Formula  System  Method  Remark  Cation ⟨q_Bader⟩ in cation layer 1 [e]  Cation ⟨q_Bader⟩ in cation layer 2 [e]  Cation ⟨q_Bader⟩ in cation layer 3 [e]  Cation ⟨q_Bader⟩ in cation layer 4 [e]  Cation ⟨q_Bader⟩ in cation layer 5 [e]  Cation ⟨q_Bader⟩ in cation layer 6 [e]
ferroelectric Pca2_1 Hf0.5Zr0.5O2(001) film sandwiched between Mo(110) electrodes under short-circuit conditions  8 cation planes thick, ordered alloy, bcc Mo strained to fit the film, abrupt single-domain model, polarization counted from cubic fluorite, with 1/2 F added for each outermost cation at its top interface, polarized toward the top interface, planes counted from the interface that the polarization points away from  r2SCAN+rVV10  not checked against measurements  2.45  2.67  2.67  2.67  2.67  2.67
ferroelectric Pca2_1 HfO2(111) film sandwiched between Ru(0001) electrodes under short-circuit conditions  6 cation planes thick, hcp Ru strained to fit the film, abrupt single-domain model, polarization counted from cubic fluorite, polarized from bottom to top, with one O vacancy in the outermost layer at the top interface, one per 45 Å², neutral cell, planes counted from the interface that the polarization points away from  r2SCAN+rVV10  not checked against measurements  2.57  2.66  2.66  2.66  2.66  2.40
a shorted capacitor of tetragonal (P4mm) BaTiO3 (001) between Pd(001) electrodes  17 cation planes thick, ending in TiO2, fcc Pd strained to fit the film, abrupt single-domain model, planes counted from the interface that the polarization points away from  r2SCAN+rVV10  not checked against measurements  2.18  1.57  2.29  1.56  2.30  1.56
ferroelectric Pca2_1 Hf0.5Zr0.5O2(111) film sandwiched between Ru(0001) electrodes under short-circuit conditions  6 cation planes thick, ordered alloy, hcp Ru strained to fit the film, abrupt single-domain model, polarization counted from cubic fluorite, polarized from bottom to top, with one added O atom just above cation plane 1 from the bottom (by its place in the cubic fluorite), one per 45 Å², neutral cell, planes counted from the interface that the polarization points away from  r2SCAN+rVV10  not checked against measurements; the defect is spread over several sites  2.61  2.67  2.67  2.67  2.67  2.53
ferroelectric Pca2_1 Hf0.5Zr0.5O2(001) film sandwiched between W(110) electrodes under short-circuit conditions  8 cation planes thick, ordered alloy, bcc W strained to fit the film, abrupt single-domain model, polarization counted from cubic fluorite, with 1/2 N added for each outermost cation at its top interface, polarized away from the top interface, planes counted from the interface that the polarization points away from  r2SCAN+rVV10  not checked against measurements  2.56  2.67  2.67  2.67  2.67  2.67
wurtzite-phase GaN (0001) layer between two grounded Nb-terminated NbN (111) contacts  8 cation planes thick, rock-salt NbN strained to fit the film, single domain, planes counted from the interface that the polarization points away from  r2SCAN+rVV10  not checked against measurements; an interface reacted  1.60  1.61  1.62  1.62  1.62  1.62
ferroelectric o-phase (Pca21) HfO2 (001) layer between two grounded Ta-terminated TaN (111) contacts  slab spanning 8 cation planes, NaCl-structure TaN constrained to the film's in-plane lattice, one domain, abrupt interfaces, P referenced to cubic fluorite and directed away from the interface where plane numbering starts  r2SCAN+rVV10  not checked against measurements; an electrode reconstructed  2.40  2.65  2.65  2.65  2.65  2.65
a shorted capacitor of wurtzite Al0.75Sc0.25N (0001) between Si-ended CoSi2(111) electrodes  8 cation planes thick, ordered alloy with zigzag chains of the rarer cation, fluorite-type CoSi2 strained to fit the film, abrupt single-domain model, planes counted from the interface that the polarization points away from  r2SCAN+rVV10  not checked against measurements; an electrode reconstructed  2.26  2.26  2.27  2.27  2.26  2.26
ferroelectric o-phase (Pca21) Hf0.5Zr0.5O2 (001) layer between two grounded Ti-terminated TiN (111) contacts  8 cation planes thick, ordered alloy, rock-salt TiN strained to fit the film, abrupt single-domain model, polarization counted from cubic fluorite, with 1 O added for each outermost cation at its top interface, polarized toward the top interface, planes counted from the interface that the polarization points away from  r2SCAN+rVV10  not checked against measurements  2.18  2.67  2.67  2.67  2.67  2.67
ferroelectric Pca2_1 HfO2(001) film sandwiched between Mo(110) electrodes under short-circuit conditions  6 cation planes thick, bcc Mo strained to fit the film, abrupt single-domain model, polarization counted from cubic fluorite, planes counted from the interface that the polarization points away from  r2SCAN+rVV10  not checked against measurements  2.45  2.65  2.66  2.66  2.65  2.29